{"compound": "Na₂Te (110) on a tetragonal BaTiO₃ (110) substrate", "method": "r2SCAN+rVV10", "work of separation [J/m²]": 0.94, "shortest distance across [Å]": 2.18, "interface dipole [eV]": 0.06}
{"compound": "largely disordered HfPb on amorphous HfO2", "method": "r²SCAN", "remark": "a learned potential made the glass", "work function of the parted electrode [eV]": 3.784, "unrelaxed work of separation [J/m²]": 2.345}
{"compound": "NdMg₂ (111) on a rhombohedral InSe (0001) substrate", "method": "r2SCAN+rVV10", "shortest distance across [Å]": 2.55, "interface dipole [eV]": -1.71}
{"compound": "P63/mmc Ru(0001) on F-43m YPtSb(110)", "method": "r2SCAN+rVV10", "shortest distance across [Å]": 2.71, "interface dipole [eV]": 1.53}
{"compound": "Sb (0001) on top of ZrSiO₄ (101)", "method": "r2SCAN+rVV10", "remark": "this method failed a lab check: a work of adhesion's change between two substrates", "work of separation [J/m²]": 0.43, "work of adhesion (at most twice the metal's surface energy) [J/m²]": 0.43, "contact angle [degrees]": 64}
{"compound": "Ti₅Si₄ (001) on an AgSbF₆ (100) substrate", "method": "r2SCAN+rVV10", "shortest distance across [Å]": 1.90, "interface dipole [eV]": -1.38}
{"compound": "Sr₂Nb₅O₉ (001) on a TaIr₃ (100) substrate", "method": "r2SCAN+rVV10", "work of separation [J/m²]": 2.15, "shortest distance across [Å]": 2.44, "contact potential [eV]": -1.63}
{"compound": "tetragonal MoO₂ (100) on a Lu₂Si₂O₇ (110) substrate", "method": "r2SCAN+rVV10", "remark": "this method failed a lab check: work of separation", "work of separation [J/m²]": 0.93}